r2SCAN predicts that the recoil ejection of SiBr from the surface of hydrogen-terminated silicon (111) surface (one H per topmost atom) after replacing 5.2 hydrogen atoms per square nanometer with bromine (surface-normal impulse toward the vacuum on all of SiBr, linked to the slab by 3 Si–Si bonds, its Si located 2.23 Å below the uppermost atom, 1.15 nm² cell at 0 K) (remark: Bader's method divides the host's own bonds unreliably) has a Bader charge on the kicked Si atom before the kick of 0.55 e and an average net atomic charge (Bader) per Si atom bonded to it before the recoil is applied of 0.00 e.